Computed values

With r2SCAN+rVV10, we obtain for amorphous Sb40Ge8Se52 (remark: a learned potential made the glass; this method failed its lab check; its conductivities tend to be low) an Allen–Feldman κ at 600 K of 0.156 W/mK.
Calculations on amorphous ZnO-doped In₂O₃ (13.1 mol% ZnO) with r2SCAN+rVV10 (remark: a learned potential made the glass; this method failed its lab check; its conductivities tend to be low) yield an Allen–Feldman κ at 600 K of 0.901 W/mK.
Calculations on a-Y₂O₃–Lu₂O₃–HfO₂ (44.2 mol% Y₂O₃, 22.5 mol% Lu₂O₃, 33.3 mol% HfO₂) with r2SCAN+rVV10 (remark: a learned potential made the glass; this method failed its lab check; its conductivities tend to be low) yield an Allen–Feldman κ at 100 K of 0.423 W/mK, an Allen–Feldman κ at 150 K of 0.573 W/mK, an Allen–Feldman κ at 200 K of 0.677 W/mK, an Allen–Feldman κ at 250 K of 0.748 W/mK, an Allen–Feldman κ at 400 K of 0.854 W/mK and an Allen–Feldman κ at 500 K of 0.884 W/mK.
Calculations on a-Ge₂₃As₁₈Te₁₈Se₄₁ (at.%) with r2SCAN+rVV10 (remark: a learned potential made the glass; this method failed its lab check; its conductivities tend to be low) yield an Allen–Feldman κ at 100 K of 0.125 W/mK, an Allen–Feldman κ at 150 K of 0.131 W/mK, an Allen–Feldman κ at 200 K of 0.134 W/mK, an Allen–Feldman κ at 250 K of 0.136 W/mK, an Allen–Feldman κ at 400 K of 0.137 W/mK and an Allen–Feldman κ at 500 K of 0.138 W/mK.
Calculations on a-Al₂O₃–ZrO₂–HfO₂ (38.9 mol% Al₂O₃, 54.2 mol% ZrO₂, 6.9 mol% HfO₂) with r2SCAN+rVV10 (remark: a learned potential made the glass; this method failed its lab check; its conductivities tend to be low) yield an Allen–Feldman κ at 600 K of 1.28 W/mK.
With r2SCAN+rVV10, we obtain for a-TiO₂-TeO₂ (molar ratio 13:87) (remark: a learned potential made the glass; this method failed its lab check; its conductivities tend to be low) an Allen–Feldman κ at 600 K of 0.655 W/mK.
Calculations on amorphous Hf59Ta22Al19 oxide with r2SCAN+rVV10 (remark: a learned potential made the glass; this method failed its lab check; its conductivities tend to be low) yield an Allen–Feldman κ at 600 K of 0.981 W/mK.
Calculations on a-BaO–SiO₂–ZrO₂–La₂O₃ (33 mol% BaO, 33 mol% SiO₂, 24.2 mol% ZrO₂, 9.9 mol% La₂O₃) with r2SCAN+rVV10 (remark: a learned potential made the glass; this method failed its lab check; its conductivities tend to be low) yield an Allen–Feldman κ at 600 K of 0.610 W/mK.